Calculated properties

With HSE06 hybrid DFT, we obtain for the (100) surface of NbVB [I4/mmm] (4.9 Å film) a work function of 4.0 eV.
Calculations on the Ba2Pt6GaAs(11-20) surface [No. 166] (6.7-Å-thick slab) with GGA-PBEsol yield a work function of 4.4 eV.
With r2SCAN meta-GGA, we obtain for the uranium antimonide(110) surface [No. 221] (7.8-Å-thick slab) a work function of 3.8 eV.
With HSE06 hybrid DFT, we obtain for a thin (10-10)-oriented layer of Zr6VGa2 (slab thickness of about 13 Å, indexed in the ordered cell, Ga atoms nearest the surface replaced with Sn) a work function of 3.8 eV.
With GGA-PBEsol, we obtain for the RhSnTe(110) surface [No. 14] (8.8-Å-thick slab) a work function of 4.7 eV.
With r2SCAN meta-GGA, we obtain for the discandium carbide(11-20) surface [No. 164] (9.9-Å-thick slab) a work function of 3.0 eV.
With GGA-PBEsol, we obtain for the TiPd4(001) surface [No. 87] (3.8-Å-thick slab) a work function of 4.8 eV.
Calculations on the ScNi2P2(100) surface [No. 139] (3.7-Å-thick slab) with HSE03 yield a work function of 4.1 eV.
Calculations on the (001) surface of La3Ni2Si3 [Cmcm] (7.6 Å film) with GGA-PBEsol yield a work function of 3.8 eV.
Calculations on the MoPtPd(110) surface [No. 44] (11.2-Å-thick slab) with GGA-PBEsol yield a work function of 5.2 eV.
Calculations on the (110) surface of Y3Au2Zn [P4/mmm] (12.6 Å film) with GGA-PBEsol yield a work function of 3.4 eV.
With r2SCAN meta-GGA, we obtain for the Ti3Sn(100) surface [No. 139] (4.0-Å-thick slab) a work function of 3.9 eV.
Calculations on the LaNi3Zn2(110) surface [No. 63] (6.1-Å-thick slab) with HSE06 hybrid DFT yield a work function of 3.1 eV.
Calculations on the (001) surface of MgZnGa [C2/m] (14.8 Å film) with DFT-LDA yield a work function of 3.9 eV.
With r2SCAN+rVV10, we obtain for the VNi2Zn(110) surface [No. 123] (3.6-Å-thick slab) a work function of 4.5 eV.
Calculations on a thin (001)-oriented layer of Ni3GeSi2 (~8 Å slab cut parallel to {101} of the tetragonal parent structure, with Co occupying the outermost Ni sites) with HSE12s (remark: doubtful) yield a work function of 4.2 eV.
Calculations on the PtSbSe(010) surface [No. 31] (20.7-Å-thick slab) with HSEsol yield a work function of 4.4 eV.
Calculations on the Y6C2NTe3(010) surface [No. 12] (16.9-Å-thick slab) with DFT-LDA (remark: doubtful) yield a work function of 3.2 eV.
Calculations on the NbW3Mo8(010) surface [No. 65] (9.4-Å-thick slab) with HSE06 hybrid DFT yield a work function of 4.1 eV.
Calculations on the (10-10) surface of SrRuGe3 [P63/mmc] (10.6 Å film) with HISS yield a work function of 3.7 eV.
With HSE06 hybrid DFT, we obtain for the ordered Ta0.5Nb0.5C(101) surface [No. 141] (4.0-Å-thick slab) a work function of 3.2 eV.
With r2SCAN+SOC, we obtain for the (10-10) surface of PdAuSb2 [P-3m1] (3.7 Å film) a work function of 4.9 eV.
Calculations on a thin (10-10)-oriented layer of Hf2ZnC (slab thickness of about 8 Å, indexed in the ordered cell, Zn atoms nearest the surface replaced with Sn) with r2SCAN meta-GGA yield a work function of 4.0 eV.
With GGA-PBEsol, we obtain for the Ta2Nb7(010) surface [No. 12] (4.6-Å-thick slab) a work function of 4.6 eV.